Calculated properties

[optB88-vdW] HfTe2 (P-3m1, trigonal), at 1 GPa: DOS near EF (about ±0.2 eV) = 0.199 states/eV per atom, ⟨vF⟩ = 3.730 10⁵ m/s
[r2SCAN] Cu4AgLa (F-43m, cubic): atomic volume = 15.9 Å³/atom